Ba<sub>2</sub>AuO<sub>2</sub>Cl (space group R-3m), Se<sub>Cl</sub>, substitution level 1/7 by MACE-MPA-0 (machine-learned potential) -> substitution energy 1.89 eV
intermetallic La<sub>2</sub>Au<sub>3</sub>ZnGa<sub>4</sub> (space group P-4m2), Al<sub>Ga</sub> (site 1 of 3), substitution level 1/16 by r2SCAN -> substitution energy -0.25 eV
V4GaSiN2 (space group P-6m2), Mn substituting for V (site 1 of 2), 1 in 16 by PBEsol -> substitution energy 1.11 eV
Zr<sub>5</sub>BN<sub>4</sub> (space group I4/m), Ta<sub>Zr</sub> (next to 1 B and 5 N), substitution level 1/15 by r2SCAN -> substitution energy 1.54 eV
ordered Sr<sub>0.125</sub>Ca<sub>0.875</sub> (space group Fm-3m), Na<sub>Sr</sub>, substitution level 1/4 by r2SCAN-L (remark: doubtful: it includes the strain energy of another functional's geometry) -> substitution energy 0.15 eV
intermetallic Hf<sub>2</sub>Sn (space group I4/mcm), Ge<sub>Sn</sub>, substitution level 1/8 by OFR2 -> substitution energy -1.01 eV
barium silver gold oxide Ba<sub>4</sub>AgAuO<sub>6</sub> (space group Cmcm), S<sub>O</sub> (site 3 of 3), substitution level 1/12 by PBEsol -> substitution energy 1.42 eV
Ta3Nb5C4 (space group P3m1), Sc substituting for Ta (site 1 of 3), 1 in 12 by PBEsol -> substitution energy 0.58 eV
hafnium platinum silicide HfPtSi (space group Pnma), Cu<sub>Si</sub>, substitution level 1/8 by HSE06 (remark: doubtful: it includes the strain energy of another functional's geometry) -> substitution energy 2.03 eV
Pd2Si (space group Fm-3m), Ga substituting for Si, 1 in 8 by r2SCAN -> substitution energy 0.03 eV
MgAl2O4 (space group I41/amd), Sb substituting for Al, 1 in 8 by PET-OMAD-S (machine-learned potential) -> substitution energy 7.08 eV
tetragonal YSi<sub>2</sub>, Pd<sub>Si</sub>, substitution level 1/20 by HSE06 -> substitution energy -3.09 eV